Calculated properties

When MgRhPdGa intermetallic (#216) is calculated with SCAN, the electronic DOS in a window of about ±0.4 eV centered on the Fermi energy is 0.375 states/eV per atom. We ran GGA-PBEsol on a neutral Zn-site vacancy (V_Zn) in lanthanum zinc silicide (LaZnSi) (#119) (30-atom cell) and found that its electronic DOS in a window of about ±0.4 eV centered on the Fermi energy is 0.588 states/eV per atom. When Hg substituting for Al (Hg_Al) (8-fold site) in BaGa4Al3 intermetallic (#123) (1 in 12) is calculated with HSE, the electronic DOS in a window of about ±0.4 eV centered on the Fermi energy is 0.255 states/eV per atom. We ran GGA-PBEsol on Sc4TaP3N2 (#44) and found that its electronic DOS in a window of about ±0.4 eV centered on the Fermi energy is 0.255 states/eV per atom. We ran HSE on PrPdGa intermetallic (#62) and found that its electronic DOS in a window of about ±0.4 eV centered on the Fermi energy is 0.431 states/eV per atom, its near-E_F spin polarization is 13.02 % and its highest spin moment of any atom is 2.012 μB. We ran rMS-RPBEl on HfRhNiSn intermetallic (#216) and found that its electronic DOS in a window of about ±0.4 eV centered on the Fermi energy is 0.659 states/eV per atom. We ran r²SCAN on neutral N at an interstitial site (N_i) in tantalum niobium molybdenum carbide (TaNb6MoC4) (#156) (48-atom cell) and found that its electronic DOS in a window of about ±0.4 eV centered on the Fermi energy is 0.366 states/eV per atom. When PdAu8Zn6 (R-3) is calculated with DFT-LDA (remark: doubtful), the electronic DOS in a window of about ±0.4 eV centered on the Fermi energy is 0.281 states/eV per atom.